At the B3LYP-D4/C-PCM level, the reaction in which HF2⁻, accompanied by NH4⁺, splits the Si–N bond of the silicon nitride model fragment Si(OH)3-N(SiH3)2 in an aqueous medium (associative reaction path, 1 M etchant as a preformed complex, 3 added explicit waters) (remark: this method missed its lab check; ωB97M-V's Si-N barriers are far below those from measured etch rates) shows a Gibbs energy rise at 25 °C (between the two points that set ωB97M-V's barrier) of 85.4 kJ/mol.
According to B3LYP-D4/C-PCM, the aqueous cleavage of the Si-N bond of Si(OH)3-NHSiH3 (a cluster model of silicon nitride) by HO2⁻ (keeping its O-O bond) (microsolvated by 3 extra waters, 1 mol/L etchant, associative route) (remark: this method missed its lab check; ωB97M-V's Si-N barriers are far below those from measured etch rates) has a Gibbs energy rise at 25 °C (between the two points that set ωB97M-V's barrier) of 68.3 kJ/mol.
At the B3LYP-D4/C-PCM level, the HF-aided aqueous reaction of water with the SiO2 model cluster Si(OH)F2-OSiH3 that breaks the Si–O bond (microsolvated by 3 extra waters, 1 mol/L etchant, associative route) (remark: this method missed its lab check) shows a Gibbs energy rise at 25 °C (between the two points that set ωB97M-V's barrier) of 56.3 kJ/mol.
At the B3LYP-D4/C-PCM level, the aqueous cleavage of the In-O bond of [In(OH)3-OSi(OH)3]⁻ (a cluster model of a silicate of In) by HF with H3O⁺ (explicit solvation by 3 extra waters, 1 molar etchant in preassociated form, bond from metal to entering group formed first) (remark: this method missed its lab check; the metal has fewer neighbors than in many solids, so may react far more easily than its film; the metal may hold too few waters; ωB97M-V's barriers on metals are below measured ones; forms with a further bridge, which can be much lower, were left out) shows a Gibbs energy rise at 25 °C (between the two points that set ωB97M-V's barrier) of 29.7 kJ/mol.
According to B3LYP-D4/C-PCM, the aqueous cleavage of the B-O bond of [B(OH)2(OOH)-OH]⁻ by H2O2 (keeping its O-O bond) (3 further explicit waters, etchant at 1 mol/L, dissociative path) (remark: this method missed its lab check) has a Gibbs energy rise at 25 °C (between the two points that set ωB97M-V's barrier) of 50.9 kJ/mol.
At the B3LYP-D4/C-PCM level, aq. H2O2 oxidation of Ga(OH)2(H2O)-AsH2 (Ga-As bond, GaAs cluster model) (1 further explicit water, etchant at 1 mol/L, multistep oxidation) (remark: this method missed its lab check; B3LYP-D4 and ωB97M-V disagree, so the saddle may be misplaced; the metal has fewer neighbors than in many solids, so may react far more easily than its film; the metal may hold too few waters; ωB97M-V's barriers on metals are below measured ones) shows a Gibbs energy rise at 25 °C (between the two points that set ωB97M-V's barrier) of 76.2 kJ/mol.
At the B3LYP-D4/C-PCM level, Si-Si bond cleavage in SiH(SiH3)2-SiH3 (a cluster model of silicon) by HCl in aqueous solution (3 additional explicit water molecules, 1 M preassociated etchant, direct pathway without adduct formation) (remark: this method missed its lab check) shows a Gibbs energy rise at 25 °C (between the two points that set ωB97M-V's barrier) of 152.3 kJ/mol.
According to B3LYP-D4/C-PCM, the acetic acid attack in water that cleaves the Si–O bond of a Si(OH)2F-OSi(OH)3 cluster used to model SiO2 (microsolvated by 3 extra waters, 1 mol/L etchant, associative route) (remark: this method missed its lab check) has a Gibbs energy rise at 25 °C (between the two points that set ωB97M-V's barrier) of 71.6 kJ/mol.